* monoclinic ordered Sn0.3Ge0.4Si0.3 (Cm), (11-20) plane strained biaxially by +3%: vdW-DF-C09 total energy per atom referenced to zero strain 16.80 meV atom⁻¹, mean in-plane normal stress in the tension-positive convention 3.167 GPa
* gaspéite (NiCO3), (0001) plane strained biaxially by -0.5%: SevenNet-0 (machine-learned potential) total energy per atom referenced to zero strain 0.404 meV atom⁻¹, mean in-plane normal stress in the tension-positive convention -1.397 GPa